Simulation summary

compound; system; functional; remark; core-level O 1s binding-energy shift (relative to O bonded to C in gaseous HCOOH) [eV]
hydroxylated rutile SnO2(110), with 4.7 terminal OH and 4.7 bridging OH per nm²; "O atom (in CHO2; bonded to C; accepting an H bond from O) of the adsorbed product of the step OH* + HCOOH → O2CH* + H2O, coverage 0.78 per nm²"; PBEsol ΔSCF on r2SCAN+rVV10 geometries; "not checked against measurements; the product may have lower forms"; -1.71